Calculated properties

ZrSi2 (space group Cmcm, #63), migration of the In interstitial, axes c < a < b by r2SCAN meta-GGA -> Bader charge of In (at the transition state) -0.17 e, magnetic moment of In (at the transition state) 0 μB, relaxation volume (at the transition state) 29.8 Å³, shortest In-Si distance (at the transition state) 2.44 Å, shortest In-Zr distance (at the transition state) 2.86 Å
amorphous In-Ga-Zn-O (In:Ga:Zn = 2:1:3), O atom (neighbours Ga at 1.86 Å (which has 4 O), Zn at 2.10 Å (4 O), Zn at 2.19 Å (4 O), In at 2.19 Å (5 O); 2.37 Å from the defect) at an O vacancy (charge 0; the missing O was bonded to 2 In, 1 Ga and 1 Zn; nearest metals In at 1.9 Å, In at 2.2 Å, Ga at 2.4 Å, Zn at 3.0 Å and Zn at 3.4 Å) by LAK with a full core hole on r²SCAN geometries (remark: such values missed their lab check; a learned potential made the glass; includes a lasting rearrangement of the glass) -> shift of the onset of the O K-edge absorption (relative to the same atom without the defect) -0.62 eV, shift of the centroid of the O K-edge absorption (relative to the same atom without the defect) -0.32 eV
zinc blende GaAs, Ga–Si complex (Ga_As–Si_As), charge 0, spin 1/2, about C1 symmetry, nucleus: Si with 4 Ga at 2.36 to 2.45 Å, part of the defect, 4.09 Å from the atom with the most spin by PBEsol on HSE06 geometries (remark: sensitive to the k-mesh) -> net spin on the atom (in its Voronoi cell) 0.010 electrons
4H-SiC, Rh substitutional on Si (Rh_Si), 4H polytype, charge -2, spin 3/2, on the hexagonal site of Si, about C3v symmetry, nucleus: Si with 4 C at 1.82 to 1.91 Å, 3.09 Å from the atom with the most spin, mean of 3 alike by DD-PBE0 on HSE06 geometries (remark: the isotropic part lacks core polarization) -> isotropic ²⁹Si hyperfine coupling a -6.46 MHz, axial ²⁹Si hyperfine coupling b (A∥ = a + 2b) 0.36 MHz
diamond cubic Si, Au–Se complex (Au_Si–Se_Si), net spin 2 μB at charge +1 and 1 μB at charge 0 by r²SCAN + one-dimensional multiphonon theory with HSE06 coupling (remark: the spin is unsure; the carrier changes its orbital on the way; from an extrapolated curve; such values missed their lab check badly, and real capture can be far faster) -> direct multiphonon capture cross-section at 300 K (hole capture at charge 0) 3.6e-15 cm²
amorphous SiO2 with a free OH density of 1.4 nm⁻², etch step (*O)3Si(OH) + HF(g) → (*O)2SiF(OH) + *OH (HF breaking the Si-O back bond), at the Si that starts bonded to O at 1.62, O at 1.63, O at 1.65 and O at 1.66 Å, whose 1.66 Å bond breaks, 1.45 nm² cell by HSE06-D3(BJ)//r²SCAN+rVV10 (remark: r2SCAN+rVV10 missed its lab check on barriers; one patch of a glass that a learned potential made; one site of one small amorphous model; the surface is metastable, as it has a lower form) -> activation barrier (from the adsorbed state) 0.84 eV
In-Zn-O in the amorphous phase (In:Zn at. ratio 1:2), O atom (bonded to 1 In and 3 Zn; 2.93 Å from the defect) at an O vacancy (charge +2; the missing O was bonded to 1 In and 3 Zn; nearest metals Zn at 2.0 Å, Zn at 2.1 Å, Zn at 2.5 Å, In at 2.8 Å and In at 2.9 Å) by r2SCAN meta-GGA (remark: not checked against measurements; a learned potential made the glass; includes a lasting rearrangement of the glass; without the cell's charged background, about 0.2 eV higher per unit of positive charge; with the core hole its sign may differ) -> initial-state O 1s binding-energy shift (relative to its element's mean in the defect-free film) 0.24 eV, initial-state O 1s binding-energy shift (relative to the same atom without the defect) 0.14 eV
amorphous In-Ga-Zn-O (In:Ga:Zn = 5:1:6), O atom (neighbours In at 2.08 Å (which has 5 O), In at 2.21 Å (5 O), Zn at 2.22 Å (6 O), In at 2.40 Å (5 O)), defect-free, quenched sample 7 by r2SCAN meta-GGA (remark: not checked against measurements; a learned potential made the glass) -> initial-state O 1s binding-energy shift (relative to its element's mean in the defect-free film) 0.02 eV
amorphous In-Ga-Zn oxide (In:Ga:Zn = 1:4:1), Ga atom (bonded to 5 O at 1.84 to 2.12 Å), defect-free, quenched sample 6 by HSE06 on r²SCAN geometries (remark: such values missed their lab check; a learned potential made the glass; the sign means little, as η is near 1) -> quadrupole coupling C_Q of ⁷¹Ga 16.6 MHz
gaseous SeMe(NiPr2), name: (diisopropylamido)(methyl)selenium by binary-encounter-Bethe (BEB) theory on G0W0 levels//ωB97X-D3(BJ) (remark: not checked against measurements) -> electron-impact ionization rate coefficient (Maxwellian electrons, kT = 2 eV) 1.1e-15 m³/s, electron-impact ionization rate coefficient (Maxwellian electrons, kT = 3 eV) 7.3e-15 m³/s, electron-impact ionization rate coefficient (Maxwellian electrons, kT = 5 eV) 4.3e-14 m³/s, electron-impact ionization rate coefficient (Maxwellian electrons, kT = 10 eV) 2.1e-13 m³/s
Ru(0001), with a quarter layer of O in hcp hollows (2×2), band of the symmetric Ru-O stretch of O bonded to three Ru and Ti (the lower in wavenumber of 2 such; one mode per cell) at the reacting site after the step TiCl4 → TiCl3* + Cl*, 1.0 nm² cell by rev-vdW-DF2 (remark: not checked against measurements; the product may have lower forms) -> infrared intensity (per cell, field normal to the surface) 1.5 km/mol
first transition state in the aqueous cleavage of the Si-O bond of Si(OSiH3)3-OH (a cluster model of SiO2) by HO2⁻ (keeping its O-O bond), 3 further explicit waters, etchant at 1 mol/L, associative path; at this point: Si-O forms by ωB97M-V/SMD//B3LYP-D4 -> Si-O Wiberg bond order (forming bond) 0.18
zinc blende SiGe (space group F-43m, #216), Au substitutional on Si (Au_Si), an ordered alloy, charge 0, spin 1/2, about Cs symmetry, nucleus: Si with 4 Ge at 2.38 to 2.41 Å, 2.38 Å from the atom with the most spin, mean of 2 alike by HSE06 hybrid DFT (remark: not the lowest state that a search found; the ground state is unsure; sensitive to the k-mesh; the isotropic part lacks core polarization) -> isotropic ²⁹Si hyperfine coupling a -11.7 MHz, axial ²⁹Si hyperfine coupling b (A∥ = a + 2b) -4.37 MHz
zinc blende InP, Be–Si complex (Be_In–Si_In), charge 0, Cs symmetry, local vibrational mode: the 3rd highest of 12 found about its light atoms by PBEsol at r²SCAN's lattice (remark: further local modes may be missing; the cell may be too small) -> harmonic wavenumber (64-site cell, one k-point) 399 cm-1
Si dangling bond (backed by one Ge, one O and one Si) with added OH near the interface of HfO2/SiO2 on Si0.5Ge0.5(001) strained to Si, 0.4 Å into the Si0.5Ge0.5 from interface 4, the lower (001) face of Si0.5Ge0.5 against SiO2 by HSE06 hybrid DFT (remark: one site in one model) -> net spin moment (charge state 0) 0.00 μB
vacant N site near the boundary between HfO2 and GaN(0001), 6.2 Å into the GaN from interface 2, the N face, (000-1), of GaN against HfO2, at a site bonded to 4 Ga by r2SCAN meta-GGA (remark: one site in one model; the same calculation in HSE06 missed its lab check) -> transition level above valence band of GaN (+3/+1) 0.03 eV
antipolar orthorhombic (Pbca) HfO2 with Sc on 3.12% of the cation sites and V on 3.12% of the cation sites, stress-free, one quasi-random Hf30ScVO64 cell by HSE06 on r²SCAN+rVV10 geometries (remark: not checked against measurements) -> calculated band gap (counting any defect levels) 3.1 eV
anatase TiO2 (space group I41/amd), Zn on Ti's site, net spin 1 μB at charge -1 and 0 μB at charge -2 by HSE06 hybrid DFT (remark: one charge is never the lowest (negative U); from an extrapolated curve; such barriers missed their lab check, and real ones can be far lower) -> Marcus capture barrier (electron capture at charge -1) 0.26 eV
metal-insulator-metal structure with Pt(111) electrodes and an amorphous SiO2 dielectric, Si atom (bonded to 4 O at 1.61 to 1.62 Å; 4.3 Å into the amorphous SiO2 from the electrode's outer plane) in a stack by LAK ΔSCF on r²SCAN geometries (remark: atoms' shifts narrowly missed their lab check; one small model of the interface; the stack has a lower, rebuilt form; the oxide's binding energies are probably too high) -> core-level Si 2p binding energy (from the Fermi level, calibrated to one measured line) 103.26 eV
first transition state (TS1) along the pathway by which HF breaks the Al–N bond of Al(NH2)2(NH3)-NHAl(NH2)2(NH3) (a cluster representing AlN) in water, 3 further explicit waters, etchant at 1 mol/L, a path on which the metal first binds the new group; at this point: Al-F forms by B3LYP-D4/C-PCM -> Al-N distance (bond to the leaving group) 1.975 Å, magnitude of the imaginary frequency 144 cm-1, Al-F distance (forming bond) 2.583 Å, angle between the forming bond and the bond to the leaving group 90 degrees
the reaction SiH2Cl2* → SiH2Cl* + Cl* on Si-terminated Mo3Si(110) precovered with 17.7 Mo per nm², 1.35 nm² cell by r²SCAN+rVV10//rev-vdW-DF2 (remark: the same calculation in rev-vdW-DF2 missed its lab check on clean surfaces' barriers; an adsorbed state may be short-lived; it may split as it lands; a reactant or product has no intact minimum; further bonds break past the saddle) -> activation barrier from the adsorbed reactant 0.05 eV
HfZrO4 (space group Pc, #7), C–C complex (C_O–C_O), an ordered alloy, in its lowest form at each charge by r2SCAN meta-GGA (remark: not checked against measurements) -> relaxation volume (charge +2, Fermi level at the valence band top) 7.5 Å³, relaxation volume (charge +2, Fermi level at the conduction band bottom) 11.7 Å³, slope of the formation energy with tensile biaxial strain in the (001) plane (charge +2, Fermi level at the valence band top) -96 meV/%, slope of the formation energy with tensile strain under uniaxial stress along [100] (charge +2, Fermi level at the valence band top) 2 meV/%
bare amorphous InGaZnO4, band of the antisymmetric C-H stretch of CH3 bonded to Al (4 modes per cell) at the reacting site before the step AlMe2* → AlMe* + Me* (earlier: AlMe3 monomer dissociates at its bond to Me), 1.2 nm² cell by DFT (PBEsol) (remark: such values missed their lab check in r2SCAN+rVV10; one small patch, and a learned potential made the glass) -> harmonic wavenumber (intensity-weighted mean) 3009 cm-1
the reaction CCHCHCHCO* → CCHCHCHC* + O* on Ir(100) by rev-vdW-DF2 -> C-O distance in the transition state (breaking bond) 1.99 Å, magnitude of the transition state's imaginary frequency (rigid slab) 391 cm-1, net Bader charge on the adsorbate in the transition state -1.17 e, zero-point correction to the forward barrier -0.02 eV